(101) surface of α-cristobalite SiO2 with 4.9 Q³ silanols/nm², band of the O-H stretch of hydrogen-bonded OH bonded to Si (the higher in wavenumber of 2 such; one mode per cell) at the reacting site after the step O-H* + SiMe3(NC4H8) → O-SiMe2(NC4H8)* + CH4, 1.6 nm² cell
functional: r2SCAN+rVV10
remark: not checked against measurements; the product may have lower forms
infrared intensity (per cell, field normal to the surface): 1.3 km/mol

F-terminated monoclinic HfO2(001) (7.6 bridging F/nm²), Ru atom (bonded to 10 C) of intact adsorbed Ru(EtCp)2, coverage 0.95 per nm²
functional: r2SCAN ΔSCF on r2SCAN+rVV10 geometries
remark: its lab check passed, but had no case like this; one of several forms of this termination; the surface is metastable, as it has a lower form; its calibration, in a metal, may not carry over; less sure for a transition metal in a compound
core-level Ru 3d5/2 binding energy (from the vacuum level of the adsorbate-free surface, calibrated to one measured line): 285.54 eV

elementary step SiHOC(CH3)(CHC(CH3)(O))(ads) → acac(ads) + SiH(ads) on the Rh(100) surface, acac: acetylacetonate
functional: rev-vdW-DF2
remark: not checked against measurements
reaction energy (each species adsorbed separately): -0.36 eV

NiAl-on-NiAl(100) thermal ALD (Al-terminated starting surface, Ni(CO)4 pulse, then Al(CH3)3 pulse, then H2 pulse), doses: 10 Pa for 2 s then 100 Pa for 10 s then 100 Pa for 10 s, with 5 s purges
functional: a mean-field microkinetic model on r2SCAN+rVV10//rev-vdW-DF2 (worse than guessing on published processes)
remark: this model missed its lab check; growth from the precursor alone may be false; the model has no sink for the precursor's carbon, so any that stays limits growth; saturation is unsure, as dense layers rebuild the surface; unlimited, CVD-like growth from an endless supply of gas, off the film's composition, with solid C favoured; the co-reactant alone keeps depositing its own metal
net Al growth per cycle (400 °C): 89 atoms/nm²
net Ni growth per cycle (400 °C): 20 atoms/nm²

diamond cubic Si (space group Fd-3m), W(Si), charge -1, spin 1/2, about D2d symmetry, nucleus: W with 4 Si at 2.41 Å, part of the defect and with the most spin
functional: HSE06
remark: transition-metal guests' couplings missed their lab check; much of the isotropic part may be the PAW potential's error; the PAW potential made test molecules' isotropic parts too large; the orbital term is left out, and may be large; the isotropic part lacks core polarization; in a test radical the isotropic part was over 25% off the all-electron value
principal ¹⁸³W hyperfine value (smallest in size): -13.0 MHz
principal ¹⁸³W hyperfine value (middle in size): -58.5 MHz
principal ¹⁸³W hyperfine value (largest in size): -58.5 MHz